First-principles data

PdGe2O6 (P42/mnm, #136) (temperature: 300) was studied in Boltzmann equation in PET-MAD, on a structure that the potential relaxed and DFT didn't, where its share of the lattice thermal conductivity that is tunnelling between modes at 300 K by the Boltzmann equation in a learned potential equals 1.73 %, its share of the heat-carrying phonons' scattering that is by four-phonon collisions at 300 K by the Boltzmann equation in a learned potential equals 5.3 %, its free path beyond which half of the heat is carried at 300 K by the Boltzmann equation in a learned potential equals 60.6 nm, its lattice thermal conductivity along a at 300 K by the Boltzmann equation in a learned potential equals 28.32 W/(m K), its lattice thermal conductivity along b at 300 K by the Boltzmann equation in a learned potential equals 28.32 W/(m K) and its lattice thermal conductivity along c at 300 K by the Boltzmann equation in a learned potential equals 37.93 W/(m K).
Within Boltzmann equation in PET-MAD, on a structure that the potential relaxed and DFT didn't, Cu2SnO3 (Cm, #8) (temperature: 300) is found to have a share of the lattice thermal conductivity that is tunnelling between modes at 300 K by the Boltzmann equation in a learned potential of 9.51 %, a share of the heat-carrying phonons' scattering that is by four-phonon collisions at 300 K by the Boltzmann equation in a learned potential of 16.6 %, a free path beyond which half of the heat is carried at 300 K by the Boltzmann equation in a learned potential of 20.4 nm, a lattice thermal conductivity along a at 300 K by the Boltzmann equation in a learned potential of 2.26 W/(m K), a lattice thermal conductivity along b at 300 K by the Boltzmann equation in a learned potential of 1.54 W/(m K) and a lattice thermal conductivity along c at 300 K by the Boltzmann equation in a learned potential of 4.01 W/(m K).
Within Boltzmann equation in PET-MAD, on a structure that the potential relaxed and DFT didn't, BaPbLa2Ga2O8 (P21, #4) (temperature: 300) is found to have a share of the lattice thermal conductivity that is tunnelling between modes at 300 K by the Boltzmann equation in a learned potential of 32.82 %, a share of the heat-carrying phonons' scattering that is by four-phonon collisions at 300 K by the Boltzmann equation in a learned potential of 8.2 %, a free path beyond which half of the heat is carried at 300 K by the Boltzmann equation in a learned potential of 15.2 nm, a lattice thermal conductivity along a at 300 K by the Boltzmann equation in a learned potential of 1.32 W/(m K), a lattice thermal conductivity along b at 300 K by the Boltzmann equation in a learned potential of 1.21 W/(m K) and a lattice thermal conductivity along c at 300 K by the Boltzmann equation in a learned potential of 1.52 W/(m K).
Na2Pd5Se6 (P21/c, #14) (temperature: 300) was studied in Boltzmann equation in PET-MAD, on a structure that the potential relaxed and DFT didn't, where its share of the lattice thermal conductivity that is tunnelling between modes at 300 K by the Boltzmann equation in a learned potential equals 36.87 %, its share of the heat-carrying phonons' scattering that is by four-phonon collisions at 300 K by the Boltzmann equation in a learned potential equals 15.3 %, its free path beyond which half of the heat is carried at 300 K by the Boltzmann equation in a learned potential equals 3.7 nm, its lattice thermal conductivity along a at 300 K by the Boltzmann equation in a learned potential equals 0.62 W/(m K), its lattice thermal conductivity along b at 300 K by the Boltzmann equation in a learned potential equals 0.61 W/(m K) and its lattice thermal conductivity along c at 300 K by the Boltzmann equation in a learned potential equals 0.67 W/(m K).